Simulation summary

formula & space group & system & theory & remark & result \\
\hline
PbTi$_{2}$SnS$_{6}$ & P4/mmm & - & LDA & doubtful & DOS near E$_{F}$ (about ±0.2 eV) 0.281 states/eV per atom \\
VH & Fm-3m & on the lattice of NiH & WC & - & DOS near E$_{F}$ (about ±0.2 eV) 0.698 states/eV per atom; average Fermi velocity 3.563 10⁵ m/s \\
RuCoAl$_{2}$ & P4/mmm & uniaxial [110] strain of +1% & r2SCAN & - & DOS near E$_{F}$ (about ±0.2 eV) 0.439 states/eV per atom; average Fermi velocity 5.275 10⁵ m/s \\
Mn6PtNiN2 & P4/mmm & +2.4% (001) biaxial strain, out-of-plane dimension fixed & LDA & - & DOS near E$_{F}$ (about ±0.2 eV) 1.252 states/eV per atom; mean in-plane stress σ$_{∥}$ (positive = tensile) 17.42 GPa \\
WNb & P2$_{1}$/m & - & PBEsol & - & DOS near E$_{F}$ (about ±0.2 eV) 0.625 states/eV per atom; average Fermi velocity 6.488 10⁵ m/s; Drude plasma energy ħω_p averaged over directions 7.773 eV; ρ × λ (directional average) 7.095 10⁻¹⁶ Ω m² \\
BiSbSe$_{3}$ & R3m & under 8 GPa & PBEsol & - & DOS near E$_{F}$ (about ±0.2 eV) 0.228 states/eV per atom \\
Sc$_{3}$PbC & Pm$\bar{3}$m & +1.5% isotropic strain within the (001) plane & optB88-vdW & - & DOS near E$_{F}$ (about ±0.2 eV) 0.548 states/eV per atom \\
L12 TiPd$_{3}$ & - & with the lattice vectors of TiZn$_{3}$ & PBEsol & doubtful & DOS near E$_{F}$ (about ±0.2 eV) 0.322 states/eV per atom \\
Pt$_{2}$GeSi & P4mm & - & PBE & - & DOS near E$_{F}$ (about ±0.2 eV) 0.159 states/eV per atom; average Fermi velocity 7.844 10⁵ m/s \\
PbTiNAs & P3m1 & - & PBE & - & DOS near E$_{F}$ (about ±0.2 eV) 0.456 states/eV per atom; average Fermi velocity 6.860 10⁵ m/s \\
ZrNb$_{2}$N$_{3}$ & Immm & -1% isotropic strain within the (001) plane & r2SCAN & - & DOS near E$_{F}$ (about ±0.2 eV) 0.309 states/eV per atom; strain energy per atom 3.835 meV atom⁻¹; mean in-plane stress σ$_{∥}$ (positive = tensile) -5.381 GPa \\
Pt$_{3}$PdGe$_{2}$Si$_{2}$ & Pm & under 2 GPa & LDA & - & DOS near E$_{F}$ (about ±0.2 eV) 0.243 states/eV per atom \\
Pt$_{2}$Se$_{3}$Te & P3m1 & - & rev-vdW-DF2 & - & DOS near E$_{F}$ (about ±0.2 eV) 0.553 states/eV per atom \\
ZrSnSe$_{4}$ & - & isolated sheet, uniaxial ΔL/L$_{0}$ = +2.4% along the in-plane direction orthogonal to a shortest lattice vector & PBE & - & DOS near E$_{F}$ (about ±0.2 eV) 0.188 states/eV per atom \\
Nb$_{3}$VC$_{2}$N$_{2}$ & Cm & +2% [001] uniaxial strain, lateral dimensions fixed & r2SCAN & - & DOS near E$_{F}$ (about ±0.2 eV) 0.541 states/eV per atom \\
HfW$_{2}$MoN$_{4}$ & P3m1 & [1$\bar{1}$00], [11$\bar{2}$0] shear strain component = +1.5% & AM05 & - & DOS near E$_{F}$ (about ±0.2 eV) 0.354 states/eV per atom \\